Computed values

According to r²SCAN shifted to the HSE06 gap, monoclinic NpYBa2O6 [C2/m] has a refractive index at 589 nm at 63° to the c axis of 2.00, an index of refraction at 589 nm for light polarized almost perpendicular to the ac-plane of 2.00 and a RI at 589 nm (vibration direction 27° from a) of 2.01. According to r²SCAN+rVV10 shifted to the HSE06 gap, monoclinic LiSbBr4 [P2/m] has a refractive index at 589 nm at 32° to the c axis of 2.41, a refractive index at 589 nm for light polarized along b of 2.49 and a RI at 589 nm (vibration direction 13° from a) of 2.51.